Ca2LaTaN4 in I-4m2 was studied in PBE (remark: doubtful), where its density of states within about 0.2 eV of the Fermi level equals 0.045 states/eV per atom.

Within GLLB-SC, SnSiO4 in Pmma (remark: doubtful) is found to have a hole mass (harmonic mean over directions) of 1.692 m_e.

tungsten disulfide in P6_3/mmc (+1.5% shear deformation between [11-20] and [0001]) was studied in PBE+D3(BJ), where its mean distance to the nearest neighbour equals 2.406 Å, its shortest distance from S to its first shell of neighbours equals 2.406 Å and its longest distance from S to its first shell of neighbours equals 2.408 Å.

NaAgCl2 in P3m1 was studied in PET-OMAD-S (machine-learned potential), where its formation energy equals -1.12 eV per atom.

Within PBEsol, Al8Fe4Zr in I4/mmm (ferromagnetic (110) planes stacked antiferromagnetically) is found to have a volume of 13.7 Å³ per atom.

tin monoxide in F-43m was studied in rev-vdW-DF2, where its energy relative to the Cmc21 structure equals 361.6 meV/atom.

GaAlN2 in P3m1 (-0.75% uniaxial strain along [0001]) was studied in PBE, where its theoretical smallest direct gap equals 2.776 eV.

Ruddlesden–Popper Nb2SrLi2O7 in I4/mmm ((001) biaxial strain, ε = -1%) was studied in PBE, where its energy relative to the unstrained cell equals 2.386 meV/atom and its mean in-plane stress, positive in tension equals -3.155 GPa.

Within PBE, CdHgTe2 in P-4m2 (+2% biaxial strain in the (100) plane) (remark: without LO-TO splitting) is found to have a highest zone-center phonon frequency of 132 cm⁻¹.

Within PBEsol, TiFeO3 in R3c (+1.5% biaxial strain in the (0001) plane) (remark: doubtful) is found to have a density of states within about 0.2 eV of the Fermi level of 0.424 states/eV per atom and a spin polarisation near the Fermi level of -99.99 %.

ScIn2Fe3O9 in Cmc21 was studied in r2SCAN, where its net magnetic moment equals 0.00 μB per atom.

CsCl-type ruthenium monosilicide was studied in PW91, where its formation energy equals -0.56 eV per atom. In experiments on RuSi (phase not stated), the formation enthalpy is -84.5 kJ/mol (298 K).

Within PBE, Ta2TiVC4 in C2/m (+1.2% uniaxial strain along [010]) is found to have a density of states within about 0.2 eV of the Fermi level of 0.430 states/eV per atom, an energy relative to the unstrained cell of 2.309 meV/atom and a uniaxial stress, positive in tension of 5.827 GPa.

HfZr3O8 in P-4m2 was studied in PBE0@PBE, where its theoretical band gap equals 6.87 eV.

Ni3Co5SiGe3 in P3m1 (at a pressure of 4 GPa) was studied in PBEsol, where its lattice constant a equals 3.909 Å, its lattice constant c equals 9.839 Å, its density equals 9.140 g/cm³, its mean distance to the nearest neighbour equals 2.316 Å, its shortest distance from Si to its first shell of neighbours equals 2.262 Å and its longest distance from Si to its first shell of neighbours equals 2.585 Å.

Within PET-OMat-S (machine-learned potential), MoHfN2 in P-6m2 (remark: without LO-TO splitting) is found to have a highest zone-center phonon frequency of 561 cm⁻¹.

Within PBEsol, Zn2CdSe3 in P6_3mc is found to have a density of 5.491 g/cm³, a mean distance to the nearest neighbour of 2.470 Å, a lattice constant a of 4.070 Å, a lattice constant c of 20.24 Å and a mean distance from the Se site to its 4 nearest neighbours of 2.508 Å.

Within MACE-MPA-0 (machine-learned potential), Pt3Ge in C2/m is found to have a volume of 15.6 Å³ per atom.

AlNiBaF7 in C2/c was studied in PBE+U, where its net magnetic moment equals 0.20 μB per atom.

SnW2TaS8 in Pmm2 was studied in PBE+D3(BJ), where its volume equals 19.1 Å³ per atom.

W2SSeTe2 in P3m1 (at a pressure of 0.5 GPa) was studied in HSE06@PBE, where its theoretical band gap equals 1.05 eV.

NbVO4 in Pmmm (ferromagnetic order) was studied in PBE, where its lattice constant a equals 2.976 Å, its lattice constant b equals 6.690 Å, its lattice constant c equals 6.731 Å, its density equals 5.151 g/cm³ and its mean distance to the nearest neighbour equals 1.993 Å.

rutile tungsten dioxide in P4_2/mnm was studied in r2SCAN, where its elastic constant C33 equals 551.3 GPa, its elastic constant C44 equals 161.4 GPa and its Poisson's ratio (Hill average) equals 0.279.

Within r2SCAN, CSi9 in I-4 (+3% shear strain between [100] and [001]) is found to have a theoretical band gap of 0.76 eV.